With DFT-r2SCAN, we obtain for an In atom (with a share of the trapped electrons; neighbours O at 2.07, 2.20, 2.33 and 2.39 Å; nearest metal In at 2.76 Å; 3.21 Å from the defect) at interstitial H (charge -1; as a hydroxyl; nearest metals In at 2.5 Å, In at 2.5 Å, In at 2.8 Å, Zn at 2.8 Å and In at 3.0 Å) in a-InGaZnO4 model prepared by cooling at 270 K/ps (remark: a learned potential made the glass; metals trap two of the electrons, and in HSE06 such forms are almost never as stable as charge +1) a gain of s electrons in the atom's sphere (relative to the same atom without the defect) of 0.16.

Calculations on substitutional Ge at a site 2.1 Å below the Mo(110) surface with r2SCAN+rVV10 on rescaled rev-vdW-DF2 geometries (remark: the same calculation in rev-vdW-DF2 missed its lab check on pure metals; run without spin, though it may be magnetic) yield a substitution energy (Ge taken from solid Ge, Mo returned to solid Mo) of 0.18 eV and a segregation energy (from the like site 4.4 Å deep, negative if this site is favored) of 0.17 eV.

With ωB97X-D3(BJ), we obtain for gaseous RhH2Cl⁻ (doublet, anion of: chlorodihydridorhodium) a Rh-H distance (center to ligand) of 1.550 Å, a Rh-Cl distance of 2.419 Å, a Cl-Rh-H angle of 146 degrees and a H-Rh-H angle of 68 degrees.

Calculations on a Ga atom (bonded to 5 O at 1.87 to 2.04 Å) (the higher in coupling of 2 such) in amorphous indium gallium zinc oxide with an atomic ratio of In:Ga:Zn = 1:4:1 (defect-free, melt-quenched sample 1) with DFT-r2SCAN (remark: such values missed their lab check; a learned potential made the glass) yield a quadrupole coupling C_Q of ⁷¹Ga of 20.1 MHz and a field-gradient asymmetry η of 0.35.

Calculations on I_Se defect in a free-standing 2H-WSe2 monolayer with r2SCAN+rVV10 (remark: such values missed their lab check) yield a transition level above valence band (+1/0) of 1.09 eV, a transition level below conduction band (+1/0) of 0.62 eV, a transition level relative to the vacuum level (+1/0) of -4.26 eV, a transition level above valence band (0/-1) of 1.87 eV, a transition level below conduction band (0/-1) of -0.17 eV and a transition level relative to the vacuum level (0/-1) of -3.47 eV.

With DFT-HSE06, we obtain for Co on Cd's site in wurtzite CdSe (P63mc) (with the pure elements as reservoirs) (remark: a hybrid suits this metal reservoir poorly; not checked against measurements) a formation energy with Fermi level in mid gap of -0.03 eV, a most stable charge with Fermi level in mid gap of 0.00 e and a formation energy with Fermi level at valence band top (charge 0) of -0.03 eV.

With TASK on r2SCAN geometries, we obtain for SnO2:H (P42/mnm, 2.08% of the O sublattice, [H] = 1.1×10²¹ cm⁻³) (periodic charge-neutral doping, pristine r2SCAN lattice constants, SOC not included) (remark: not checked against measurements; the Fermi level is uncertain) a Fermi level above the conduction band edge of 0.832 eV.

With r2SCAN ΔSCF, we obtain for an In atom (with a share of the trapped electrons; neighbours O at 2.12, 2.15, 2.28, 2.28 and 2.44 Å; nearest metal In at 3.09 Å; 2.09 Å from the defect) at an O vacancy (charge 0; the missing O was bonded to 3 In; nearest metals In at 1.7 Å, In at 2.1 Å, In at 2.3 Å, In at 3.3 Å and In at 4.0 Å) in amorphous In2O3 (remark: not checked against measurements; a learned potential made the glass; the structure isn't a minimum in HSE06; it may ionize in a larger cell) a core-level In 3d binding-energy shift (relative to its element's mean in the defect-free film) of -0.07 eV.